Calculated properties

crystal	space group	method	result
SrWON2	P1	DFT (r2SCAN)	NN W–N separation 1.79 Å; NN W–O separation 1.92 Å; NN Sr–O separation 2.49 Å; NN Sr–N separation 2.62 Å
GaTaO4	C2/m	DFT (r2SCAN)	V_zz at the Ga nucleus 2.11 ×10²¹ V/m²; asymmetry parameter η of the Ga EFG tensor 0.93; absolute value of eQV_zz/h at the gallium nucleus 8.74 MHz; highest ν_NQR(Ga) 4.96 MHz; V_zz at the Ta nucleus 7.16 ×10²¹ V/m²; asymmetry parameter η of the Ta EFG tensor 0.93
RbNiFeF6	P312	hybrid DFT (HSE06)	theoretical direct band gap 4.81 eV
Pt3Bi2Se2	I213	DFT (r2SCAN)	volume per atom 23 Å³/atom
Ba2Ca2P2Se	I4/mmm	r2SCAN+rVV10	absolute value of eQV_zz/h at the calcium nucleus 5.89 MHz; highest ν_NQR(Ca) 1.25 MHz; V_zz at the P nucleus -3.97 ×10²¹ V/m²; asymmetry parameter η of the P EFG tensor 0.00; V_zz at the Se nucleus 4.86 ×10²¹ V/m²; asymmetry parameter η of the Se EFG tensor 0.00
K2SbCl3F2	P212121	DFT (r2SCAN)	band-gap shift per unit pressure -0.2 meV/GPa; theoretical change in band gap per unit volumetric strain 0.00 eV; theoretical volume deformation potential of the minimum direct band gap -0.05 eV; bulk modulus −V(∂P/∂V) 16.9 GPa
LaZr2Si4	Immm	DFT (r2SCAN)	plasma frequency 3.68 eV; RMS Fermi velocity 5.07 ×10⁵ m/s; electrical resistivity times electron MFP 19.8 ×10⁻¹⁶ Ω m²; smallest intraband plasma frequency 3.31 eV; ω_p,max 4.20 eV; ρλ product along the best axis 15.9 ×10⁻¹⁶ Ω m²
Ru4PdAl5	P4/mmm	DFT (r2SCAN)	ε_2 at 0.5 eV excluding the intraband (Drude) term 59; ε_2 at 0.75 eV excluding the intraband (Drude) term 24; ε_2 at 1 eV excluding the intraband (Drude) term 19; ε_2 at 1.25 eV excluding the intraband (Drude) term 9.1; ε_2 at 1.5 eV excluding the intraband (Drude) term 6.4; ε_2 at 2 eV excluding the intraband (Drude) term 6.8
HfReSi	P-62m	DFT (r2SCAN)	plasma frequency 2.36 eV; RMS Fermi velocity 3.95 ×10⁵ m/s; electrical resistivity times electron MFP 36.5 ×10⁻¹⁶ Ω m²; smallest intraband plasma frequency 1.80 eV; ω_p,max 3.19 eV; ρλ product along the best axis 20.1 ×10⁻¹⁶ Ω m²
CaY2Ag3	P-3m1	DFT (r2SCAN)	Fermi-level DOS projected onto Ca 3d orbitals (per eV per Ca atom) 0.43; Fermi-level DOS projected onto Y 4d orbitals (per eV per Y atom) 0.94; Fermi-level DOS projected onto Ag 4d orbitals (per eV per Ag atom) 0.051
MnInBr2Cl	P21/m	r2SCAN+U+rVV10	mean atoms-in-molecules (AIM) charge on Mn 1.37 e; mean atoms-in-molecules (AIM) charge on In 0.77 e; mean atoms-in-molecules (AIM) charge on Br -0.70 e; mean atoms-in-molecules (AIM) charge on Cl -0.75 e
Gd2TiO5	P21/c	DFT (r2SCAN)	valence-band separation E_v1 − E_v2 within the VBM spin channel 0.00 eV
Nb3Si(PO4)6	R3	DFT (r2SCAN)	formation energy per atom -2.6 eV/atom
La4Cd2TlIn	R-3m	DFT (r2SCAN)	plasma frequency 2.64 eV; RMS Fermi velocity 4.02 ×10⁵ m/s; electrical resistivity times electron MFP 33.4 ×10⁻¹⁶ Ω m²; smallest intraband plasma frequency 2.63 eV; ω_p,max 2.64 eV; ρλ product along the best axis 33.3 ×10⁻¹⁶ Ω m²
MgNi2O4	Cm	r2SCAN+U	volume magnetization μ_0M 0.11 T; spin polarization at E_F 100 %
Ti4Co8Ga3Ge	R-3m	DFT (r2SCAN)	3d-projected electron count per Ti site in the occupied bands 3.0; occupied Ti 3d band center relative to the Fermi level -2.50 eV; 3d-projected electron count per Co site in the occupied bands 7.9; occupied Co 3d band center relative to the Fermi level -2.24 eV; 4s-projected electron count per Ga site in the occupied bands 1.2; occupied Ga 4s band center relative to the Fermi level -7.76 eV
BiNiSe	P213	DFT (r2SCAN)	plasma frequency 2.75 eV; RMS Fermi velocity 3.29 ×10⁵ m/s; electrical resistivity times electron MFP 23.8 ×10⁻¹⁶ Ω m²
YPt3Zn2	P6/mmm	DFT (r2SCAN)	bulk modulus B_0 165 GPa
La2Ru3Si	R-3m	DFT (r2SCAN)	3p-projected electron count per Si site in the occupied bands 2.7; occupied Si 3p band center relative to the Fermi level -3.36 eV
AgHg2BS4	Pmn21	DFT (r2SCAN)	hole effective mass along b 0.83 m_0; m_h* along c 1.4 m_0; effective mass of holes in the a direction 1.5 m_0
Lu3Ru2Pd	P4/mmm	DFT (r2SCAN)	volume per atom 19 Å³/atom
Na2Ag2PuSe4	C2/m	DFT (r2SCAN)	hole effective mass along b 0.46 m_0; effective hole mass along a direction tilted 2° from the c axis 5.7 m_0; m_h* (2° from a*) 18 m_0
Sr2GaWO6	P21/c	r2SCAN+U	absolute value of eQV_zz/h at the gallium nucleus 19.1 MHz; highest ν_NQR(Ga) 9.74 MHz; V_zz at the W nucleus 8.69 ×10²¹ V/m²; asymmetry parameter η of the W EFG tensor 0.15
Fe2Pd9Te	P4/mmm	r2SCAN+SOC	MCA constant -1.24 MJ/m³; E_MCA -0.71 meV per magnetic atom